DFT results

1. rhombohedral O3 Sc1 V1 (space group R-3, No. 148), (11-20)-oriented surface, 10.3 Å film: HISS (remark: doubtful: this k-mesh is coarse for a metal) electron affinity (EA) 3.1 eV